Simulation summary

When AgCsI2 (C2/c) is calculated with derived from r2SCAN and from the RPA on the volume (on r2SCAN's orbitals), the RPA contraction is 5.3 %.
We ran derived from r2SCAN and from the RPA on the volume (on r2SCAN's orbitals) on AlAgI4 (I-4) and found that its RPA contraction is 6.8 %.